Calculations on an O atom (bonded to 3 Hf at 2.04 to 2.23 Å; 4.4 Å from the defect's centre; 6.6 Å into the amorphous HfO2 from the interface) at an O vacancy (charge +2; 5.2 Å into the amorphous HfO2 from the interface) in a stack of amorphous HfO2 on monolayer WS2 with HSE06 ΔSCF on HSE06+D3(BJ) geometries (remark: atoms' shifts narrowly missed their lab check; one small model of the interface; includes a wider rearrangement of the stack) yield a core-level O 1s binding-energy shift (relative to the same atom without the defect) of 0.88 eV. Calculations on an O atom (in O2; bonded to O, and to As of the surface) of reacted O3 (split into O2 (on As and Ga) and O (on As and Ga)) on clean (110)-oriented In$_{0.5}$Ga$_{0.5}$As surface (surface coverage 0.69 nm⁻²) with HSE06 ΔSCF on r2SCAN+rVV10 geometries (remark: not checked against measurements; the alloy is an ordered stand-in; other products may be lower; less sure, as electrons probably drifted into a level that the hole pulls down) yield a core-level O 1s binding-energy shift (relative to O bonded to O in gaseous O3) of -5.16 eV. Calculations on an O atom (bonded to 3 Hf at 1.97 to 2.28 Å; 2.5 Å from the defect's centre; 4.2 Å into the amorphous HfO2 from the electrode's outer plane) at an O vacancy (2.2 Å into the amorphous HfO2 from the electrode's outer plane) in a stack of metal-insulator-metal stack (amorphous HfO$_2$, TiN(001) electrodes) with PBEsol ΔSCF on r2SCAN geometries (remark: atoms' shifts narrowly missed their lab check; one small model of the interface; the stack has a lower, rebuilt form; includes a wider rearrangement of the stack; atoms move off their sites; the shift's zero is unsure by a few tenths of an eV) yield a core-level O 1s binding-energy shift (relative to the mean line 3 to 5.5 Å from the metal in the amorphous HfO2 without the defect) of 0.44 eV, an initial-state part of the O 1s shift (relative to the mean line 3 to 5.5 Å from the metal in the amorphous HfO2 without the defect) of 0.35 eV and a final-state (screening) part of the O 1s shift (relative to the mean line 3 to 5.5 Å from the metal in the amorphous HfO2 without the defect) of 0.09 eV. Calculations on a surface O atom (bonded to H and 3 La, and to Hf of the adsorbate; donating an H bond to O; 0.1 Å below the adsorbate-free surface's top heavy atom) beside the adsorbed product of the step O-Hf(NMe2)3* + H2O → O-Hf(NMe2)2(OH)* + HNMe2 (earlier: Hf(NMe2)4 binds at O-H and loses NMe2 as HNMe2) on hydroxylated hexagonal La$_2$O$_3$(0001) (10.0 OH/nm²) (surface coverage 0.83 nm⁻²) with r2SCAN ΔSCF on r2SCAN+rVV10 geometries (remark: its lab check passed, but had no case like this; one of several forms of this termination; the surface is metastable, as it has a lower form; the substrate's O line converged slowly; the product may have lower forms; a little less sure, as it converged slowly) yield a core-level O 1s binding-energy shift (relative to the substrate's own line) of 2.17 eV and a final-state (screening) part of the O 1s shift (relative to the substrate's own line) of 1.22 eV. With PBEsol ΔSCF on r2SCAN geometries, we obtain for Sr on Hf's site next to a vacancy of O in monoclinic HfO2 [P21/c] (charge -2, on the O site with 3 Hf at 2.04 to 2.14 Å, atom: O with 2 Hf at 1.95 to 2.04 Å and 1 Sr at 2.28 Å, 2.3 Å from the defect) (remark: such values missed their lab check) a core-level O 1s binding-energy shift (relative to the same site in the perfect crystal) of -1.04 eV and a core-level O 1s binding-energy shift (relative to the mean over O's sites in the perfect crystal) of -1.27 eV. With LAK ΔSCF on r2SCAN geometries, we obtain for an O atom (neighbours Zn at 1.86 Å (which has 2 O), Zn at 2.01 Å (4 O), Zn at 2.01 Å (4 O), In at 2.15 Å (5 O); 3.23 Å from the defect) at interstitial H (charge -1; as H on metal; nearest metals Zn at 1.7 Å, Zn at 1.7 Å, Zn at 1.9 Å, Zn at 3.1 Å and Zn at 3.2 Å) in amorphous In-Zn oxide (In:Zn = 1:5) (remark: not checked against measurements; a learned potential made the glass; usually not the lowest form at this charge; without the cell's charged background, about 0.2 eV higher per unit of positive charge) a core-level O 1s binding-energy shift (relative to its element's mean in the defect-free film) of 0.51 eV. With PBEsol ΔSCF on HSE06+D3(BJ) geometries, we obtain for an O atom (bonded to 4 Hf at 2.09 to 2.39 Å; 4.6 Å from the defect's centre; 5.1 Å into the amorphous HfO2 from the other interface) at an O vacancy (charge +2; 4.2 Å into the amorphous HfO2 from the interface) in a stack of amorphous HfO2 on monolayer MoS2 (remark: atoms' shifts narrowly missed their lab check; one small model of the interface) a core-level O 1s binding-energy shift (relative to the same atom without the defect) of 0.47 eV, an initial-state part of the O 1s shift (relative to the same atom without the defect) of 0.62 eV and a final-state (screening) part of the O 1s shift (relative to the same atom without the defect) of -0.15 eV. Calculations on an O atom (neighbours Ga at 1.86 Å (which has 4 O), Ga at 1.94 Å (4 O), Zn at 2.07 Å (5 O), In at 2.35 Å (6 O); 3.4 Å from the defect) at an O vacancy holding one H (charge -1; as H on metal; the missing O was bonded to 1 In and 2 Ga; nearest metals In at 1.8 Å, Ga at 1.8 Å, Ga at 2.4 Å, Ga at 3.2 Å and Ga at 3.3 Å) in amorphous multicomponent oxide with In, Ga and Zn cations in a mole ratio of 1:4:1 with HSE06 ΔSCF on r2SCAN geometries (remark: not checked against measurements; a learned potential made the glass; metals trap two of the electrons, and in HSE06 such forms are almost never as stable as charge +1; without the cell's charged background, about 0.2 eV higher per unit of positive charge) yield a core-level O 1s binding-energy shift (relative to its element's mean in the defect-free film) of -0.05 eV. Calculations on an O atom (neighbours Zn at 2.02 Å (which has 4 O), In at 2.10 Å (5 O), In at 2.14 Å (4 O), In at 2.19 Å (6 O)) in amorphous In-Zn-O with In:Zn = 2:1 (quenched structure 6, no defects) with HSE06 ΔSCF on r2SCAN geometries (remark: not checked against measurements; a learned potential made the glass) yield a core-level O 1s binding-energy shift (relative to its element's mean in the defect-free film) of 0.49 eV. With r2SCAN ΔSCF on r2SCAN+rVV10 geometries, we obtain for an O atom (in C2H7O3Ti; bonded to C and Ti) of the adsorbed product of the step O-Ti(OMe)3* + H2O → O-Ti(OH)(OMe)2* + MeOH (earlier: Ti(OMe)4 monomer binds at O-H and loses OMe as MeOH) on hydroxylated anatase TiO2(001), with 4.7 terminal OH per nm² (coverage 0.78 per nm²) (remark: not checked against measurements; the real surface's full reconstruction is left out; the product may have lower forms) a core-level O 1s binding-energy shift (relative to O bonded to C and Ti in gaseous Ti(OMe)4) of -0.10 eV, an initial-state part of the O 1s shift (relative to O bonded to C and Ti in gaseous Ti(OMe)4) of 1.15 eV and a final-state (screening) part of the O 1s shift (relative to O bonded to C and Ti in gaseous Ti(OMe)4) of -1.25 eV. Calculations on an O atom (bonded to 3 Al at 1.78 to 1.85 Å; 3.5 Å from the defect's centre; 1.4 Å into the amorphous Al2O3 from the interface at the N face (000-1) of GaN) at an N dangling bond (backed by three Ga) with O in place of the N (charge 0; 1.2 Å into the GaN from the interface at the N face (000-1) of GaN) in a stack of (0001) GaN capped with Al$_2$O$_3$ with HSE06 ΔSCF (remark: atoms' shifts narrowly missed their lab check; one small model of the interface; the glass has partly ordered) yield a core-level O 1s binding-energy shift (relative to the same atom without the defect) of -0.05 eV. With HSE06 ΔSCF, we obtain for an O atom (bonded to 3 Al at 1.77 to 1.86 Å; 3.1 Å from the defect's centre; 3.0 Å into the amorphous Al2O3 from the interface at the Si face (0001) of 4H-SiC) at an O vacancy (charge +2; 2.9 Å into the amorphous Al2O3 from the interface at the Si face (0001) of 4H-SiC) in a stack of Al$_2$O$_3$ on (0001) 4H-SiC (remark: atoms' shifts narrowly missed their lab check; one small model of the interface; includes a wider rearrangement of the stack; atoms move off their sites) a core-level O 1s binding-energy shift (relative to the mean line inside the amorphous Al2O3 without the defect) of 0.65 eV. Calculations on an O atom (bonded to 3 Si at 1.76 to 1.81 Å; 4.7 Å from the defect's centre; 5.7 Å into the amorphous SiO2 from the other interface) at an O vacancy (charge +2; 3.0 Å into the amorphous SiO2 from the interface) in a stack of SiO$_2$ on InGaZnO$_4$ (both amorphous) with HSE06 ΔSCF (remark: atoms' shifts narrowly missed their lab check; one small model of the interface; includes a wider rearrangement of the stack; atoms move off their sites; not converged with the cell's size) yield a core-level O 1s binding-energy shift (relative to the same atom without the defect) of 3.07 eV. Calculations on an O atom (neighbours Zn at 2.02 Å (which has 4 O), Zn at 2.08 Å (4 O), In at 2.13 Å (5 O), In at 2.44 Å (6 O), In at 2.45 Å (5 O); 2.45 Å from the defect) at interstitial H (charge -1; as H on metal; nearest metals In at 1.9 Å, In at 1.9 Å, Zn at 2.3 Å, In at 2.7 Å and Ga at 3.3 Å) in amorphous multicomponent oxide with In, Ga and Zn cations in a mole ratio of 3:2:1 with LAK ΔSCF on r2SCAN geometries (remark: not checked against measurements; a learned potential made the glass; usually not the lowest form at this charge; without the cell's charged background, about 0.2 eV higher per unit of positive charge) yield a core-level O 1s binding-energy shift (relative to its element's mean in the defect-free film) of -0.49 eV. Calculations on an O atom (bonded to 4 Zr at 2.11 to 2.50 Å; 2.1 Å from the defect's centre; 4.4 Å into the amorphous ZrO2 from the interface) at an O vacancy (charge +2; 5.5 Å into the amorphous ZrO2 from the interface) in a stack of ZrO$_2$ on Al$_2$O$_3$ (both amorphous) with PBEsol ΔSCF on HSE06 geometries (remark: atoms' shifts narrowly missed their lab check; one small model of the interface; includes a wider rearrangement of the stack) yield a core-level O 1s binding-energy shift (relative to the same atom without the defect) of 0.35 eV, an initial-state part of the O 1s shift (relative to the same atom without the defect) of 0.48 eV and a final-state (screening) part of the O 1s shift (relative to the same atom without the defect) of -0.13 eV. With r2SCAN ΔSCF on r2SCAN+rVV10 geometries, we obtain for an O atom (bonded to H and P; donating an H bond to O; one of 2 alike) of intact adsorbed BuPO3H2 on hydroxylated monoclinic ZrO2(-111), with 4.5 bridging OH per nm² (coverage 0.75 per nm²) (remark: not checked against measurements; at best metastable, as a reacted form is lower) a core-level O 1s binding-energy shift (relative to O bonded to H and P in gaseous BuPO3H2) of -2.15 eV, an initial-state part of the O 1s shift (relative to O bonded to H and P in gaseous BuPO3H2) of -0.59 eV and a final-state (screening) part of the O 1s shift (relative to O bonded to H and P in gaseous BuPO3H2) of -1.56 eV. Calculations on an added O atom (bonded to 2 Si at 1.64 to 1.67 Å with an angle of 95°; 3.2 Å into the amorphous Si3N4 from the interface) at interstitial O (charge -2; 3.2 Å into the amorphous Si3N4 from the interface) in a stack of SiO$_2$/Si$_3$N$_4$ with HSE06 ΔSCF (remark: atoms' shifts narrowly missed their lab check; one small model of the interface; not converged with the cell's size; includes this model's interface dipole) yield a core-level O 1s binding-energy shift (relative to the mean line inside the amorphous SiO2 without the defect) of -2.38 eV. Calculations on an O atom (bonded to 1 Si at 1.69 Å and 2 Hf at 2.14 to 2.19 Å; 2.7 Å from the defect's centre; 0.1 Å into the monoclinic HfO2 from the interface) at an O vacancy with added N (charge -1; 0.3 Å into the monoclinic HfO2 from the interface) in a stack of amorphous SiO$_2$ with a monoclinic HfO$_2$(001) overlayer with HSE06 ΔSCF (remark: atoms' shifts narrowly missed their lab check; one small model of the interface) yield a core-level O 1s binding-energy shift (relative to the mean line inside the monoclinic HfO2 without the defect) of 0.48 eV. With LAK ΔSCF on r2SCAN geometries, we obtain for an O atom (neighbours Ga at 1.86 Å (which has 4 O), Ga at 1.87 Å (5 O), In at 2.17 Å (6 O); 2.9 Å from the defect) at an O vacancy holding one H (charge +1; as H on metal; the missing O was bonded to 1 In, 1 Ga and 1 Zn; nearest metals Zn at 1.8 Å, In at 2.0 Å, Ga at 2.5 Å, Ga at 3.3 Å and In at 3.7 Å) in a-InGaZnO$_4$ cooled at a rate of 3 × 10¹² K/s (remark: not checked against measurements; a learned potential made the glass; without the cell's charged background, about 0.2 eV higher per unit of positive charge) a core-level O 1s binding-energy shift (relative to its element's mean in the defect-free film) of -0.06 eV. Calculations on an O atom (bonded to 3 Hf at 2.07 to 2.45 Å and 1 Ti at 2.10 Å; 3.3 Å from the defect's centre; 2.0 Å into the amorphous HfO2 from the electrode's outer plane) at interstitial H (4.0 Å into the amorphous HfO2 from the electrode's outer plane) in a stack of metal-insulator-metal stack of amorphous HfO$_2$ and amorphous SiO$_2$ with TiN(001) electrodes (oxygen excess of 1.7 nm⁻²) with PBEsol ΔSCF on r2SCAN geometries (remark: atoms' shifts narrowly missed their lab check; one small model of the interface; the stack has a lower, rebuilt form; includes a wider rearrangement of the stack; the shift's zero is unsure by a few tenths of an eV) yield a core-level O 1s binding-energy shift (relative to the mean line 3 to 5.5 Å from the metal in the amorphous HfO2 without the defect) of -0.27 eV, an initial-state part of the O 1s shift (relative to the mean line 3 to 5.5 Å from the metal in the amorphous HfO2 without the defect) of 0.01 eV and a final-state (screening) part of the O 1s shift (relative to the mean line 3 to 5.5 Å from the metal in the amorphous HfO2 without the defect) of -0.28 eV. Calculations on an O atom (bonded to 2 Si of the surface) of reacted N2O (split into N2 (with no bond to the surface) and O (on Si)) on (2×1)-reconstructed Si(100) surface with one Si–NH$_2$ and one Si–H per dimer, all Si–NH$_2$ on the same side of the row (surface coverage 0.85 nm⁻²) with HSE06 ΔSCF on r2SCAN+rVV10 geometries (remark: not checked against measurements; other products may be lower) yield a core-level O 1s binding-energy shift (relative to O bonded to N in gaseous N2O) of -6.35 eV. Calculations on an O atom (in C2H5OZn; bonded to C and Zn) of the adsorbed product of the step O-ZnEt* + N2O → O-Zn(OEt)* + N2 (earlier: ZnEt2 binds at O-H and loses Et as C2H6) on hydroxyl-terminated wurtzite ZnO(0001) with bridging OH at a surface density of 5.6 nm⁻² (surface coverage 0.92 nm⁻²) with HSE06 ΔSCF on r2SCAN+rVV10 geometries (remark: not checked against measurements; the slab has an unscreened polarization field; the product may have lower forms) yield a core-level O 1s binding-energy shift (relative to O bonded to N in gaseous N2O) of -8.01 eV. Calculations on an O atom (bonded to 2 Si at 1.64 Å with an angle of 123°; 2.7 Å from the defect's centre; 3.6 Å into the amorphous SiO2 from the interface) at a Si dangling bond (backed by three O) with added OH (charge 0; 4.5 Å into the amorphous SiO2 from the interface) in a stack of SiO2 on Si0.75Ge0.25(110) strained to Si with PBEsol ΔSCF on HSE06 geometries (remark: atoms' shifts narrowly missed their lab check; one small model of the interface) yield a core-level O 1s binding-energy shift (relative to the same atom without the defect) of 0.36 eV, an initial-state part of the O 1s shift (relative to the same atom without the defect) of 0.43 eV and a final-state (screening) part of the O 1s shift (relative to the same atom without the defect) of -0.07 eV. Calculations on an O atom (bonded to 1 H at 1.01 Å, 1 Zn at 1.99 Å and 2 In at 2.21 to 2.29 Å; bonded to the added H; 4.0 Å into the amorphous In3GaZn2O8 from the interface) at interstitial H (charge +1; 3.2 Å into the amorphous In3GaZn2O8 from the interface) in a stack of amorphous HfO2 on amorphous In3GaZn2O8 with HSE06 ΔSCF (remark: atoms' shifts narrowly missed their lab check; one small model of the interface) yield a core-level O 1s binding-energy shift (relative to the mean line inside the amorphous In3GaZn2O8 without the defect) of 1.31 eV. Calculations on a calcium–fluorine defect pair (CaY–FO) in cubic yttrium oxide [Ia-3] (charge 0, on the Y site with 6 O at 2.28 Å, atom: O with 3 Y at 2.22 to 2.30 Å and 1 Ca at 2.35 Å, 2.3 Å from the defect) with HSE06 ΔSCF on r2SCAN geometries (remark: such values missed their lab check) yield a core-level O 1s binding-energy shift (relative to the perfect crystal) of -0.31 eV. With PBEsol ΔSCF on HSE06 geometries, we obtain for an O atom (bonded to 1 Al at 1.76 Å, 1 Ga at 1.81 Å and 1 Zn at 2.04 Å; 4.7 Å from the defect's centre; 0.1 Å into the amorphous InGaZnO4 from the interface) at an O vacancy (charge 0; 0.2 Å into the amorphous InGaZnO4 from the interface) in a stack of Al$_2$O$_3$ on InGaZnO$_4$ (both amorphous) (remark: atoms' shifts narrowly missed their lab check; one small model of the interface) a core-level O 1s binding-energy shift (relative to the same atom without the defect) of -0.03 eV, an initial-state part of the O 1s shift (relative to the same atom without the defect) of -0.07 eV and a final-state (screening) part of the O 1s shift (relative to the same atom without the defect) of 0.04 eV. With LAK ΔSCF on r2SCAN geometries, we obtain for an O atom (neighbours Ga at 1.90 Å (which has 4 O), Ga at 1.98 Å (4 O), Ga at 2.01 Å (4 O); 1.87 Å from the defect) at an O vacancy (charge +2; the missing O was bonded to 3 Ga; nearest metals Ga at 1.8 Å, Ga at 1.9 Å, Ga at 3.3 Å, Ga at 3.5 Å and Ga at 3.6 Å) in amorphous In-Ga-O with In:Ga = 1:5 (remark: not checked against measurements; a learned potential made the glass; includes a lasting rearrangement of the glass; without the cell's charged background, about 0.2 eV higher per unit of positive charge) a core-level O 1s binding-energy shift (relative to its element's mean in the defect-free film) of 0.91 eV. With HSE06 ΔSCF, we obtain for an O atom (bonded to 2 Si at 1.60 to 1.61 Å with an angle of 134°; 6.0 Å into the amorphous SiO2 from the interface) in a stack of non-crystalline SiO$_2$ on the (001) plane of beta-phase Ga$_2$O$_3$ (remark: atoms' shifts narrowly missed their lab check; one small model of the interface; includes this model's interface dipole) a core-level O 1s binding-energy shift (relative to the mean line inside the β-Ga2O3) of 0.71 eV. Calculations on an O atom (bonded to 1 H at 0.98 Å, 1 Ga at 1.97 Å, 1 Zn at 2.02 Å and 1 In at 2.42 Å; bonded to the added H; 1.6 Å into the amorphous In3GaZn2O8 from the interface) at an In vacancy with added H (charge +1; spin moment 1 μB; 1.6 Å into the amorphous In3GaZn2O8 from the interface) in a stack of amorphous Al2O3 on amorphous In3GaZn2O8 with HSE06 ΔSCF (remark: atoms' shifts narrowly missed their lab check; one small model of the interface; the mean of any spin-split line; the passivant doesn't stay bonded at the defect) yield a core-level O 1s binding-energy shift (relative to the same atom without the defect) of 2.36 eV. With PBEsol ΔSCF on HSE06 geometries, we obtain for an O atom (bonded to 4 Al at 1.78 to 2.03 Å; 1.5 Å into the amorphous Al2O3 from the interface) in a stack of interface model of orthorhombic HfO$_2$(100) on a-Al$_2$O$_3$ (remark: atoms' shifts narrowly missed their lab check; one small model of the interface) a core-level O 1s binding-energy shift (relative to the mean line inside the amorphous Al2O3) of -0.29 eV, an initial-state part of the O 1s shift (relative to the mean line inside the amorphous Al2O3) of -0.01 eV and a final-state (screening) part of the O 1s shift (relative to the mean line inside the amorphous Al2O3) of -0.28 eV. Calculations on an O atom (bonded to 1 H at 1.01 Å, 2 In at 2.13 to 2.30 Å and 1 Hf at 2.49 Å; bonded to the added H; 1.1 Å into the amorphous InGaZnO4 from the interface) at Hf on Ga's site with added H (charge +2; 2.3 Å into the amorphous InGaZnO4 from the interface) in a stack of HfO$_2$ on InGaZnO$_4$ (both amorphous) with r2SCAN ΔSCF on HSE06 geometries (remark: atoms' shifts narrowly missed their lab check; one small model of the interface; includes a wider rearrangement of the stack) yield a core-level O 1s binding-energy shift (relative to the mean line inside the amorphous InGaZnO4 without the defect) of 1.34 eV. Calculations on an O atom (of a hydroxyl; neighbours Zn at 2.01 Å (which has 4 O), In at 2.21 Å (6 O), In at 2.22 Å (6 O); H at 0.984 Å; 0.98 Å from the defect) at interstitial H (charge +1; as a hydroxyl; nearest metals Zn at 2.4 Å, Ga at 2.5 Å, In at 2.7 Å, In at 2.7 Å and In at 3.0 Å) in amorphous multicomponent oxide with In, Ga and Zn cations in a mole ratio of 5:1:6 with r2SCAN ΔSCF (remark: a learned potential made the glass; includes a lasting rearrangement of the glass; without the cell's charged background, about 0.2 eV higher per unit of positive charge) yield a core-level O 1s binding-energy shift (relative to its element's mean in the defect-free film) of 1.84 eV.